First-principles data

compound	case	functional	remark	mean bond distance from O to its 3 nearest-neighbor cations at the surface the polarization points away from [angstrom]	mean QTAIM charge of O coordinated by 3 cations at the negative-polarization surface [e]	mean bond distance to the cation for 1-coordinate OH on the negatively polarised face [angstrom]	average Bader charge of OH coordinated to 1 cation on the negatively polarized surface [e]	average M–(μ_2-OH) bond length at the P− surface [angstrom]	mean Bader charge on OH bonded to 2 cations at the negative polar face [e]
Pca2_1 HfO2 (011) slab in vacuum (8 cation layers)	bulk P along [001], H2O surface density of 3 per 37 Å² on each of the two faces	r²SCAN+rVV10	not checked against measurements	2.06	-1.28	2.05	-0.66	2.15	-0.70